Calculated properties

trigonal Mg3Ga3Si2SbO14 (space group P321, trigonal) / DFT (PBEsol) / E_f: -2.33 eV per atom
tetragonal Mn3Fe7Ni2Pd2 (space group P4mm, tetragonal) / DFT (PBEsol) (remark: doubtful) / cell parameter a: 2.524 Å / lattice parameter c: 24.81 Å / density: 9.304 g cm⁻³ / mean nearest-neighbour distance: 2.467 Å
cubic MoFeCoGe (space group F-43m, cubic) / DFT (r2SCAN) / density: 9.389 g cm⁻³ / mean nearest-neighbour distance: 2.534 Å / cell parameter a: 5.853 Å / mean distance d_avg of the 8 nearest atoms from the Mo site: 2.534 Å
tetragonal WCr2PtC (space group P4/mmm, tetragonal), under biaxial strain of +1% in the (001) plane, other dimensions fixed / DFT (PBEsol) / net magnetic moment μ: 0.00 Bohr magnetons per atom
SrPbPBr (space group Pmm2) / rVV10 / E_f: -0.86 eV per atom
tetragonal Pb2TiO4 (space group I4/mmm, tetragonal), at 12 GPa / MGGAC / theoretical minimum direct energy gap: 1.839 eV
tetragonal Ba3In2O6 (space group I4/mmm, tetragonal) / TASK / theoretical minimum direct energy gap: 2.689 eV
monoclinic CaTiP2O8 (space group C2/m, monoclinic) / DFT (r2SCAN) / E_f: -2.97 eV per atom